DFT results

Formula & Space group & Case & Method & Remark & Result \\
\hline
IrSn$_2$ & Fm-3m, #225 & Pt$_\text{Ir}$, 12.5% Pt & revPBE & doubtful & DOS within ~0.4 eV of E$_F$ 0.425 states/eV per atom \\
VNiSi & F-43m, #216 & v$_\text{V}$[0], 24-atom cell & PBE & - & DOS within ~0.4 eV of E$_F$ 0.654 states/eV per atom; spin polarization near the Fermi level 36.71 %; net spin magnetization integrated over the cell 2.179 Bohr magnetons; largest atomic spin magnetic moment 0.315 Bohr magnetons \\
rock-salt yttrium bismuthide & Fm-3m, #225 & V$_\text{Y}$[0], 32-atom cell & r2SCAN+SOC & - & DOS within ~0.4 eV of E$_F$ 0.244 states/eV per atom \\
sudovikovite (platinum diselenide) & - & vanadium at the Pt position, under +1.5% of biaxial strain in the (0001) plane, 1 in 9 & rev-vdW-DF2 & - & DOS within ~0.4 eV of E$_F$ 0.360 states/eV per atom; spin polarization near the Fermi level 29.56 %; net spin magnetization integrated over the cell 1.866 Bohr magnetons; largest atomic spin magnetic moment 1.670 Bohr magnetons \\
B11 TiAg & P4/nmm & In substituting for Ag, 12.5% In & LAK & - & DOS within ~0.4 eV of E$_F$ 0.512 states/eV per atom \\
Ti$_2$CN & R-3m, #166 & - & optB88-vdW & - & DOS within ~0.4 eV of E$_F$ 0.340 states/eV per atom \\
Si2CGe & Pmm2 & neutral Si vacancy (next to 4 Ge), 32-atom cell & PBEsol & doubtful & DOS within ~0.4 eV of E$_F$ 0.193 states/eV per atom \\
Pt$_2$Ni$_2$GeSi$_3$ & Pm, #6 & - & PBEsol & - & DOS within ~0.4 eV of E$_F$ 0.255 states/eV per atom \\
NiAs-type NiBi & P63/mmc & - & rev-vdW-DF2 & - & DOS within ~0.4 eV of E$_F$ 0.635 states/eV per atom \\
YCo4Si & P-6m2 & Bi substituting for Si, 25% Bi & PBEsol & - & DOS within ~0.4 eV of E$_F$ 1.192 states/eV per atom; spin polarization near the Fermi level -54.24 %; net spin magnetization integrated over the cell 15.88 Bohr magnetons; largest atomic spin magnetic moment 1.491 Bohr magnetons \\
MgCu$_2$O$_3$ & Pmmn, #59 & - & LDA & - & DOS within ~0.4 eV of E$_F$ 0.351 states/eV per atom \\
GeSi$_{14}$C & P3m1, #156 & V$_\text{Si}$[0] (site 2 of 14), 48-atom cell & PBEsol & - & DOS within ~0.4 eV of E$_F$ 0.137 states/eV per atom \\
Ta$_2$CuS$_4$ & P3m1, #156 & Se$_\text{S}$ (site 3 of 4), 1 in 16 & PBE+D3(BJ) & doubtful & DOS within ~0.4 eV of E$_F$ 0.343 states/eV per atom \\
WVO$_4$ & P-6m2, #187 & N$_\text{O}$ (next to 3 V), 1 in 16 & PBE+D3(BJ) & - & DOS within ~0.4 eV of E$_F$ 0.235 states/eV per atom; spin polarization near the Fermi level -5.05 %; net spin magnetization integrated over the cell 2.72 Bohr magnetons; largest atomic spin magnetic moment 0.694 Bohr magnetons \\
Sn$_4$Ge$_3$Si$_3$ & Imm2, #44 & Al$_\text{Sn}$ (next to 2 Si and 2 Sn), 12.5% Al & PBE & - & DOS within ~0.4 eV of E$_F$ 0.112 states/eV per atom \\
FeCoGaAl & P4mm, #99 & Cd$_\text{Ga}$, 1 in 8 & PBE & - & DOS within ~0.4 eV of E$_F$ 0.805 states/eV per atom; spin polarization near the Fermi level -43.03 %; largest atomic spin magnetic moment 0.762 Bohr magnetons \\
TaSnS$_4$ & - & Y$_\text{Ta}$ in a sheet, 1 in 6 & PBEsol & - & DOS within ~0.4 eV of E$_F$ 0.275 states/eV per atom \\
Ta3W3C5 & Cm & - & LDA & - & DOS within ~0.4 eV of E$_F$ 0.397 states/eV per atom \\
CsMn$_2$P$_2$ & I4/mmm, #139 & Se$_\text{P}$, 1 in 10 & PBE & - & DOS within ~0.4 eV of E$_F$ 0.694 states/eV per atom; spin polarization near the Fermi level -56.40 %; net spin magnetization integrated over the cell 17.87 Bohr magnetons; largest atomic spin magnetic moment 1.930 Bohr magnetons \\
YB2C2 & C2/m & neutral H interstitial, 30-atom cell & r2SCAN & - & DOS within ~0.4 eV of E$_F$ 0.141 states/eV per atom \\
Al$_2$NP & R-3m, #166 & - & PBE & - & DOS within ~0.4 eV of E$_F$ 0.203 states/eV per atom \\
TaWMo & I4mm, #107 & - & PBE & - & DOS within ~0.4 eV of E$_F$ 0.450 states/eV per atom \\
CrMnO4 & Cmmm & neutral Mn vacancy, 24-atom cell & PBEsol & - & DOS within ~0.4 eV of E$_F$ 0.400 states/eV per atom; spin polarization near the Fermi level -30.63 %; net spin magnetization integrated over the cell 4.309 Bohr magnetons; largest atomic spin magnetic moment 2.440 Bohr magnetons \\
β-lithium aluminide & Fd-3m, #227 & Li$_\text{i}$[0], 32-atom cell & optB88-vdW & - & DOS within ~0.4 eV of E$_F$ 0.208 states/eV per atom \\